Calculated properties

Calculations on Co solute at the Σ9(114)[1-10] STGB in fcc Ir (substituting on the most compressed Ir site, one solute atom per 1.25 nm²) with DFT-r2SCAN (remark: this method missed its lab check) yield an impurity segregation energy with respect to the substitutional position in bulk Ir (negative = attractive) of 0.00 eV.
Calculations on Sn at the Ir(111)/β-Si3N4(0001) coincidence interface (one solute atom per 1.60 nm², matched at 25:3 surface cells, rotated by 30°, Si3N4 strained by 3.2% and 3.2%) with DFT-PBEsol (remark: not checked against measurements; an idealized interface, with no sites tried inside the Si3N4) yield a minimum segregation energy over all sites, relative to a substitutional site in bulk Ir (negative if bound) of -1.69 eV.
Calculations on Ge segregant at the Ti-terminated Ir(111)/TiN(111) coincidence interface (one solute atom per 1.02 nm², matched at 16:13 surface cells, rotated by 13.9°, TiN strained by 0.8% and 0.8%) with RPBE (remark: not checked against measurements; an idealized interface, with no sites tried inside the TiN) yield a minimum segregation energy over all sites, relative to a substitutional site in bulk Ir (negative if bound) of -0.24 eV.
With DFT-r2SCAN, we obtain for Co at the coincidence interface of Ir(111) with bcc Ta(110) (substituting on the most compressed Ir site, one solute atom per 0.77 nm², matched at 6:5 surface cells, rotated by 19.5°, Ta strained by 0.8% and -1.3%) (remark: not checked against measurements; an idealized interface, with no sites tried inside the Ta) an impurity segregation energy with respect to the substitutional position in bulk Ir (negative = attractive) of -0.05 eV.